According to DFT (PBEsol), a (001)-oriented surface of Mn₂Fe (C2/c, no. 15) (film thickness 7.8 Å) has a density of electronic states g(E) within roughly 0.2 eV on either side of the Fermi level of 1.078 states/eV per atom.